HgCd₅SSe₅ [R3]
functional: PBEsol
bulk modulus: 53 GPa

Mn2FeIn [F-43m]
functional: HSE12
remark: not the ground state; doubtful
bulk modulus: 77 GPa

HgAsP [R3m]
functional: PBEsol
bulk modulus: 26 GPa

Zn₃Cd₂NiO₆ [R3]
functional: PET-OMat-S (machine-learned potential)
bulk modulus: 108 GPa

Ga8TeSe7 [P3m1]
functional: PET-MAD-S 1.6+D3(BJ) (machine-learned potential)
bulk modulus: 31 GPa

CdHg₂STe₂ [Cm]
functional: PET-MAD-S 1.6 (machine-learned potential)
bulk modulus: 43 GPa

Al₄CoRu₂ [R3̄m]
functional: MACE-MPA-0 (machine-learned potential)
bulk modulus: 159 GPa

AlNbZr [P6₃/mmc]
functional: SevenNet-l3i5 (machine-learned potential)
bulk modulus: 132 GPa

Cu₂AuMg [I4̄m2]
functional: PET-OMAD-S (machine-learned potential)
bulk modulus: 117 GPa

Al₃P₂As [Cm]
functional: PBEsol
bulk modulus: 82 GPa

NiCo₄ [Immm]
functional: MEAM (force field)
bulk modulus: 201 GPa

Tl₂NaKO₂ [Cm]
functional: MACE-MPA-0 (machine-learned potential)
bulk modulus: 22 GPa

AgCs₂F₅ [P4/mmm]
functional: LDA
bulk modulus: 28 GPa

KCsSe [F4̄3m]
functional: PET-OMat-S+D3(BJ) (machine-learned potential)
bulk modulus: 15 GPa

W3Ru [Pm-3n]
functional: PET-OMAD-S (machine-learned potential)
bulk modulus: 293 GPa

Au₃PtMg₄Sb₄ [P4̄3m]
functional: r2SCAN
bulk modulus: 86 GPa

Nb₂FeSr₃O₉ [P3̄m1]
functional: r2SCAN
bulk modulus: 166 GPa

Hg₅Be₂Te₇ [R3m]
functional: PBEsol
bulk modulus: 45 GPa

Ta3GaB3 [Imm2]
functional: PET-OMAD-S (machine-learned potential)
remark: doubtful: it relaxed to a cell whose proportions differ from the given one's by over 8%
bulk modulus: 194 GPa

Y₂SiS [P4/mmm]
functional: HSE06
bulk modulus: 80 GPa

Zn₂MgSe₃ [Pmn2₁]
functional: PET-MAD-S 1.6 (machine-learned potential)
bulk modulus: 56 GPa

Al₄Cu₂Fe [I4/mmm]
functional: HSE06
bulk modulus: 125 GPa

Cs₃At₂IBr₃Cl₃ [Cm]
functional: PBEsol
bulk modulus: 11 GPa

PbSrF₆ [R3̄]
functional: SevenNet-l3i5 (machine-learned potential)
bulk modulus: 27 GPa

In₂ScLuN₄ [P2/m]
functional: PBEsol
bulk modulus: 189 GPa

K₂RbI₃ [P3̄m1]
functional: PBEsol
bulk modulus: 12 GPa

ZnHg₃CdSe₅ [Imm2]
functional: SOGGA11
bulk modulus: 37 GPa

Ta₄As₅P₃ [P1]
functional: PET-OMAD-S (machine-learned potential)
bulk modulus: 145 GPa

Ba₃STe₂ [I4/mmm]
functional: PBEsol
bulk modulus: 35 GPa

Bi₂Cu₂O₂SSe [P4mm]
functional: HSE06+D3(BJ)
bulk modulus: 102 GPa

SnCa₄P [P4/mmm]
functional: PET-MAD-S 1.6 (machine-learned potential)
bulk modulus: 36 GPa

HfAg₂Se₃ [Imm2]
functional: MACE-MPA-0 (machine-learned potential)
bulk modulus: 37 GPa